First-principles data

CsGaSb₄ (space group Pnma), gap: G0W0, wavelength: 589, thickness: 30 | an independent-particle absorption spectrum (r²SCAN+rVV10, shifted to G0W0's gap) | computed offset of the absorption edge above E_g: 0.27 eV | refractive index at 589 nm: 3.94 | Δn(589 nm): 0.527
LiSiSe (space group P-3m1) | an independent-particle absorption spectrum (r²SCAN, shifted to HSE06's gap) | computed offset of the absorption edge above E_g: 0.04 eV | Δn(589 nm): 0.052 | refractive index at 589 nm: 2.95
CuSbTeSe (space group P63mc) | an independent-particle absorption spectrum (r²SCAN, shifted to HSE06's gap) | computed offset of the absorption edge above E_g: 0.15 eV | Δn(589 nm): 0.036 | refractive index at 589 nm: 5.07
LiLuMg₁₈Se₁₆S₄ (space group P4/mmm) | an independent-particle absorption spectrum (r²SCAN, shifted to G0W0's gap) | computed offset of the absorption edge above E_g: 0.67 eV | Δn(589 nm): 0.000 | refractive index at 589 nm: 2.36
Cs₆Lu₈O₁₂(O₂)₃ (space group P-1), gap: HSE06, wavelength: 589, thickness: 500 | an independent-particle absorption spectrum (r²SCAN, shifted to HSE06's gap) | computed offset of the absorption edge above E_g: 0.31 eV | refractive index at 589 nm: 1.89 | Δn(589 nm): 0.065
Rb₃BaYZrSb₄ (space group P1) | an independent-particle absorption spectrum (r²SCAN, shifted to HSE06's gap) | computed offset of the absorption edge above E_g: 0.18 eV
Na₄CaBi₂ (space group P2₁/m) | an independent-particle absorption spectrum (r²SCAN, shifted to HSE06+D3's gap) | computed offset of the absorption edge above E_g: 0.18 eV
GaAsHBr (space group P3m1) | an independent-particle absorption spectrum (r²SCAN, shifted to HSE06's gap) | computed offset of the absorption edge above E_g: 0.01 eV | Δn(589 nm): 0.670 | refractive index at 589 nm: 2.73